Computed values

compound; symmetry; case; functional; total germanium spin population [electrons]; total silicon spin population [electrons]
zinc-blende SiGe; F-43m; vacancy of Ge next to a vacancy of Si, an ordered alloy, charge -2, spin 1, about Cs symmetry; hybrid DFT (HSE06); 1.29; 0.71